RuCu2Al6 [Cmcm] / DFT-r2SCAN (remark: doubtful: it includes the strain energy of another functional's geometry) / formation energy: -0.25 eV per atom
TiTaRuCo5 [Pmm2] / MACE-MPA-0 (machine-learned potential) / volume: 12.4 Å³ per atom
BaAlSi [P-6m2], biaxial ε_∥ = -0.5%, (0001) plane / DFT-r2SCAN / lattice constant a: 4.280 Å / lattice constant c: 5.225 Å / density: 3.854 g/cm³ / mean distance to the nearest neighbour: 2.846 Å / shortest distance from Al to its first shell of neighbours: 2.471 Å / longest distance from Al to its first shell of neighbours: 2.471 Å
Al2TeSe, sheet / r2SCAN+D3(BJ) (remark: doubtful) / ionization potential: 5.79 eV
BaSrHf2O6 [P4/nbm] / DFT-PBE / calculated band gap: 3.88 eV
Ti4NbN5 [R-3m], ε_[0001] = -1.6%, uniaxial / DFT-PBEsol / calculated band gap: 0.00 eV
GaAl2BN4 [Pm] / optB88-vdW / calculated band gap: 3.67 eV
Na2NiGe2O6 [Fdd2] / PBE+U / lattice constant a: 7.659 Å / lattice constant b: 21.69 Å / lattice constant c: 7.433 Å
In3Ga2AlP6 [C222] / PET-OMAD-S (machine-learned potential) / shear modulus (Hill average): 34.37 GPa / Young's modulus (Hill average): 88.89 GPa / Poisson's ratio (Hill average): 0.293 / Vickers hardness (empirical estimate): 5.190 GPa / longitudinal speed of sound in a polycrystal: 5.258 km/s / transverse speed of sound in a polycrystal: 2.845 km/s
GaAl5As6 [Cm], ε_[100] = -1%, uniaxial / DFT-PBE / volume: 23.5 Å³ per atom
Hf2Ti3CN4 [R3m], biaxial ε_∥ = -3%, (0001) plane / DFT-PBE / volume: 10.2 Å³ per atom
indium arsenide [F-43m], external pressure of 3 GPa / DFT-HSE06 / calculated band gap: 0.76 eV [experimental value: InAs (F-43m) at ambient pressure: band gap = 0.35 eV (298 K)]